Formula; Symmetry; System; Theory; Remark; Result
isolated Na⁰–Na⁰ atom pair; -; lowest electronic state found, relative to the separate atoms; scalar-relativistic ωB97M-V; not checked against measurements; "interatomic potential energy U(r) at r = 0.1 Å 9156.3 eV; interatomic potential energy U(r) at r = 0.125 Å 6430.8 eV; interatomic potential energy U(r) at r = 0.15 Å 4757.5 eV; interatomic potential energy U(r) at r = 0.2 Å 2874.5 eV; interatomic potential energy U(r) at r = 0.25 Å 1856.1 eV; interatomic potential energy U(r) at r = 0.3 Å 1235.3 eV"
NH₂ adsorbed on H-terminated Si(110), with one H on each top Si atom; -; coverage 0.80 per nm², intact; r²SCAN+rVV10; "at best metastable, as a reacted form is lower in r2SCAN+rVV10; a bond of the surface opens"; "shortest interfacial N-Si bond, adsorbate N to substrate Si 1.78 angstrom; maximum change in N–H bond length upon adsorption -0.008 angstrom"
α-Al2O3; R-3c; Ge on Al's site next to interstitial O, charge -3, atom: Ge with 7 O at 1.98 to 2.54 Å, part of the defect; HSE06 ΔSCF on r²SCAN geometries; such values missed their lab check; ΔEB(Ge 2p) relative to Ge_Al (q = +1) -4.14 eV
the reaction RhCl(PF3)2* → Rh(PF3)2* + Cl* on Rh(111) precovered with 6.4 Cl per nm²; -; 1.57 nm² cell; harmonic transition-state theory on r²SCAN+rVV10//rev-vdW-DF2; "the same calculation in rev-vdW-DF2 missed its lab check on clean surfaces' barriers; any barrier to entering the layer is left out; the slab's lower magnetic state isn't used; may be too fast, as any rise to the separated fragments isn't counted"; log₁₀ of the reaction probability per gas-surface collision at 300 °C, without blocking by the layer 0.0
amorphous Ta2O5 with 4.7 OH per nm²; -; "band of the O-H stretch of OH bonded to two Ta (the higher in wavenumber of 2 such; one mode per cell), 1.3 nm² cell"; r²SCAN+rVV10; "such values missed their lab check in r2SCAN+rVV10; one small patch, and a learned potential made the glass"; "harmonic vibrational frequency 3815 cm-1; anharmonic frequency (Morse estimate) 3628 cm-1; ω_harm (D in place of H) 2778 cm-1"
surface reaction COH* → CO* + H* on the Al-terminated γ-TiAl(110) surface; -; -; harmonic transition-state theory on rev-vdW-DF2; this method missed its lab check on barriers; "log10 of the forward rate coefficient in s⁻¹ at 200 °C 7.3; log10 of the forward rate coefficient in s⁻¹ at 300 °C 8.3; log10 of the forward rate coefficient in s⁻¹ at 400 °C 9.1; log₁₀(k_−1/s⁻¹), reverse step, per site with θ = 1 for each reacting adsorbate, T = 300 °C -0.7"
low-density non-crystalline InGaZnO₄ (mass density 5.53 g/cm³); -; "O atom (bonded to 4 Zn; 2.97 Å from the defect) at an O vacancy (charge +2; the missing O was bonded to 1 In, 1 Ga and 2 Zn; nearest metals Ga at 2.4 Å, In at 2.5 Å, Zn at 2.5 Å, Zn at 2.8 Å and Ga at 3.2 Å)"; DFT-r2SCAN; "not checked against measurements; a learned potential made the glass; without the cell's charged background, about 0.2 eV higher per unit of positive charge; with the core hole its sign may differ"; "O 1s BE shift (initial state only) vs. mean O BE of the defect-free film -0.39 eV; initial-state contribution to the O 1s binding energy shift, referenced to the same atom with no defect present 0.36 eV"
α-Zr; P6₃/mmc, No. 194; -; RPBE + Boltzmann transport with electron-phonon scattering; the same calculation in r2SCAN missed its lab check on Hall coefficients for a constant mean free path; "295 K ordinary Hall coeff. (low field, B along a, − for electrons, + for holes) -1.71 ×10⁻¹⁰ m³/C; RH (ordinary, B → 0, B ∥ c, T = 295 K, negative if electron-like) 3.48 ×10⁻¹⁰ m³/C; low-field ordinary Hall constant at 295 K, averaged over field directions (positive if hole-like) 0.018 ×10⁻¹⁰ m³/C"
clean TiN(100) surface; -; "tricarbonyl(2,3-dimethylbutadiene)ruthenium adsorbed on a full inhibitor layer of aniline (bound by aniline → C6H6N* + ½ H2; 4.5 per nm²), less one molecule per cell,, 1.78 nm² cell"; transition-state theory on optB88-vdW//r²SCAN+rVV10; "not checked against measurements; with estimated vibrations"; log10(k_des/s⁻¹) for molecular desorption at 150 °C 11.5
unsupported (001) thin film of β-phase (C2/m) Ga₂O₃ with a thickness of 6 cation layers; -; indexed on a 12.2 × 3.0 × 5.8 Å cell, 2×1 cell, with 1 × (O replaced by 2 Cl) on each face per 37 Å² cell; r²SCAN+rVV10; not checked against measurements; "average bond length d_avg in cation layer 1 from the surface (mean of both sides of the slab) 1.998 angstrom; average bond length d_avg in cation layer 2 from the surface (mean of both sides of the slab) 1.931 angstrom; average bond length d_avg in cation layer 3 from the surface (mean of both sides of the slab) 1.930 angstrom"
intermediate of the gas-phase oxidative addition Rh(acac)(CO) + CH4 → RhH(acac)(CH3)(CO); -; "singlet, with both the old and the new bonds; acac: acetylacetonate"; PW6B95-D3(BJ)//ωB97X-D3(BJ); not checked against measurements; ΔH(298 K) relative to separated reactants -52.8 kJ mol⁻¹
rearranged form of amorphous Si3N4 with F and NH, after replacing 5.2 N per nm² by 3 F each; -; reaction N(surface) + 3 HF(g) → 3 F(surface) + NH3(g), 1.16 nm² cell; RPBE//r²SCAN+rVV10; "not checked against measurements; a rebuilt layer, which a real surface needn't reach; its edge-sharing tetrahedra may be unusually reactive; one patch of a glass that a learned potential made"; "average ΔE of reaction over the coverage range from zero to the present coverage -2.70 eV; interval-averaged reaction energy (coverage from 3.4/nm² to the current coverage) -1.50 eV"